{"formula": "CaY2Ni9", "sg": "R3m", "xc": "DFT-r2SCAN", "shortest Ni–Ni bond length [Å]": 2.41, "dNN(Ca–Ni) [Å]": 2.84, "dNN(Y–Ni) [Å]": 2.84}
{"formula": "monoclinic HoPr2K3O6", "sg": "C2/m", "xc": "DFT-r2SCAN", "dNN(Ho–O) [Å]": 2.31, "dNN(Pr–O) [Å]": 2.43, "dNN(K–O) [Å]": 2.77}
{"formula": "cubic AmLiRb2Cl6", "sg": "Fm-3m", "xc": "r2SCAN+rVV10", "dNN(Li–Cl) [Å]": 2.51, "dNN(Am–Cl) [Å]": 2.68, "dNN(Rb–Cl) [Å]": 3.67}
{"formula": "orthorhombic ZnCu2Mg8", "sg": "Immm", "xc": "DFT-r2SCAN", "dNN(Mg–Cu) [Å]": 2.74, "shortest Mg–Mg bond length [Å]": 2.85, "dNN(Mg–Zn) [Å]": 2.87}